Calculated properties

With MACE-MPA-0 (machine-learned potential), we obtain for cubic Zn2TaMg [Fm-3m] a lowest q = 0 optical phonon frequency ν_opt (minus sign if imaginary) of 137.4 cm⁻¹.
Calculations on tetragonal ordered Cs1.5Rb0.5N3I [P4] with r2SCAN meta-GGA yield a volumetric mass density of 3.841 g cm⁻³, a mean nearest-neighbour distance of 2.319 angstrom, an a-axis length of 6.503 angstrom, a length of lattice vector c of 8.404 angstrom, an avg. distance from Rb to its 4 NNs of 3.143 angstrom and an avg. distance from Cs to its 4 NNs of 3.279 angstrom.
With DFT (PBEsol), we obtain for orthorhombic Zn3TeS2 [I212121] (ε_biax = +3% in the (001) plane, all other strains zero) (remark: doubtful) an average high-frequency dielectric constant of 10.21 and a directionally averaged long-wavelength refractive index of 3.196.
With r2SCAN+rVV10, we obtain for orthorhombic MnCrTa [Imma] an electronic DOS in a window of about ±0.2 eV centered on the Fermi energy of 0.868 states/eV per atom, a spin polarisation near the Fermi level of 34.87 % and a largest local magnetic moment (spin contribution) of 2.053 μ_B.
With DFT (PBEsol), we obtain for Na2LaBiTeS3 [Pm] (+1% uniaxial strain along [001]) a mean atomic volume of 26.3 A^3/atom.
Calculations on tetragonal Zn2MgO3 [I4/mmm] (+1.6% (001) biaxial strain) with r2SCAN meta-GGA yield an energy difference ΔE with respect to the unstrained lattice of 3.786 meV per atom and a mean in-plane stress σ∥ (positive = tensile) of 3.838 GPa.
With AM05, we obtain for InSnF5 [Immm] (+1.5% biaxial strain in the (001) plane, other dimensions held) a calculated smallest valence-to-conduction band gap at the same k-point of 2.380 eV.
With TASK, we obtain for NaGeO6I [P312] (-2% biaxial strain in the (0001) plane) a calculated band gap of 4.63 eV.
Calculations on trigonal ordered Hg0.25Zn0.75Se0.75Te0.25 [P3m1] with DFT (PBEsol) yield a mean atomic volume of 25.3 A^3/atom.
Calculations on monoclinic Nb2Cu4TlKS8 [Pm] (+2% (100) biaxial strain) with r2SCAN meta-GGA yield a maximum distance from Nb to its first-shell neighbors of 2.333 angstrom and a strain component in the direction normal to (100) of -0.678 %.
Calculations on orthorhombic Ca3SiF2 [Cmcm] with PBE0 yield a calculated band gap of 2.25 eV.
Calculations on cubic AgNi7 [Fm-3m] with DFT (PBEsol) yield an electronic DOS in a window of about ±0.2 eV centered on the Fermi energy of 1.518 states/eV per atom, a spin polarisation near the Fermi level of -77.19 % and a largest local magnetic moment (spin contribution) of 0.641 μ_B.
With rVV10, we obtain for Pb2PtS6 [C2/m] a volumetric mass density of 6.646 g cm⁻³, a mean nearest-neighbour distance of 2.577 angstrom, an a-axis length of 12.31 angstrom, a cell parameter along the b axis of 3.848 angstrom, a length of lattice vector c of 8.484 angstrom and an angle between the a and c axes of the conventional cell of 94.44 °.
With DFT (PBEsol), we obtain for LaLuO3 [R-3] (remark: without LO-TO splitting) a highest-frequency Γ mode without LO–TO splitting of 561 cm⁻¹.
Calculations on BaPbNb2O6 [Fm-3m] (at 7.5 GPa) with HSE06 hybrid DFT yield a lowest q = 0 optical phonon frequency ν_opt (minus sign if imaginary) of 39.28 cm⁻¹.
Calculations on monoclinic SnCuYS3 [P21/m] with r2SCAN meta-GGA yield an electron effective mass of 0.85 m_0.
Calculations on monoclinic GaBrI2 [Cm] with rVV10 yield an incompressibility of 13 GPa.
Calculations on trigonal SbS [P-3m1] (+1.5% [11-20]/[0001] shear strain) with r2SCAN+D3(BJ) yield an energy difference ΔE with respect to the unstrained lattice of 0.294 meV per atom and a shear stress σs of 0.277 GPa.
Calculations on hexagonal Fe3SnGe2 [P6/mmm] with r2SCAN meta-GGA yield a lowest q = 0 optical phonon frequency ν_opt (minus sign if imaginary) of 68.43 cm⁻¹.
Calculations on LuSbCl6 [C2] with rVV10 yield a mean atomic volume of 29.2 A^3/atom.
Calculations on rhombohedral ordered In0.125Ga0.375Al0.5P [R3m] with PET-OMat-S (machine-learned potential) yield an elastic stiffness constant C44 of 39.96 GPa, a polycrystalline Poisson's ratio ν (Hill average) of 0.253, an empirically estimated Vickers hardness of 6.805 GPa, a longitudinal sound speed in the polycrystalline material of 6.448 km s⁻¹, a transverse elastic wave velocity in the polycrystal of 3.708 km s⁻¹ and a ΘD (elastic) of 440.8 K.
Calculations on tetragonal SnSi2Ge3 [I-4m2] (-1% strain applied along the [001] axis) with LC-ωPBE yield a calculated band gap of 5.03 eV.
With DFT-LDA, we obtain for orthorhombic SnO [Pmn21] (remark: without LO-TO splitting) a highest-frequency Γ mode without LO–TO splitting of 480 cm⁻¹.
With PBEsol+DMFT, we obtain for tetragonal In2NiSc3 [P4/mmm] a calculated band gap of 0.00 eV.